Calculated properties

- trigonal Ta2C (P-3m1, no. 164), chlorine trapped by the carbon vacancy, Cl next to 6 Ta: r2SCAN Bader charge on Cl -1.17 e, Bader atomic volume of chlorine 14.2 Å^3
- W(110) (clean surface), Cl atom (bonded to 3 W of the surface) of the adsorbed product of the step TiCl4 → TiCl3* + Cl*, coverage 0.88 per nm²: r²SCAN on r²SCAN+rVV10 geometries (remark: the product may have lower forms) Cl Bader charge (ground state) -0.63 e, Bader charge on Cl in the core-hole state, including the charge of the hole -0.12 e, change in adsorbate Bader electron population from the ground state to the core-hole state (overestimates electron transfer) 0.55
- fluorine-terminated anatase TiO2(101) with 5.2 terminal and 5.2 bridging F atoms per square nanometre, Cl atom (in Cl2MoO2; bonded to Mo; one of 2 alike) of reacted MoO2Cl2 (turned into Cl2FMoO2 (with F from the slab, on F and Ti)), coverage 0.86 per nm²: r²SCAN on r²SCAN+rVV10 geometries (remark: other products may be lower) Cl Bader charge (ground state) -0.39 e, Bader charge on Cl in the core-hole state, including the charge of the hole 0.14 e, change in adsorbate Bader electron population from the ground state to the core-hole state (overestimates electron transfer) 0.25, spread of the Cl 2p3/2 initial-state shifts across like atoms (highest minus lowest) 0.10 eV
- O-covered Ir(111) (0.25 ML, fcc sites, 2×2), Cl atom (in Cl4Nb; bonded to Nb, and to Ir of the surface; Cl-Nb 2.82 Å, Cl-surface Ir 2.41 Å) of reacted NbCl5 (split into Cl4Nb (on Ir and O) and Cl (on Ir)), coverage 0.98 per nm²: r²SCAN on r²SCAN+rVV10 geometries (remark: other products may be lower) Cl Bader charge (ground state) -0.44 e, Bader charge on Cl in the core-hole state, including the charge of the hole 0.02 e, change in adsorbate Bader electron population from the ground state to the core-hole state (overestimates electron transfer) 0.69